[r2SCAN + T-matrix] 3C-SiC (F-43m), Cu on C's site, charge +3, Cu relaxed off the site, like an interstitial beside a vacancy (remark: not checked against measurements; the defect's scattering is probably a little low; a weak resonance can come from the cell's size): frequency of resonant phonon scattering = 3.8 THz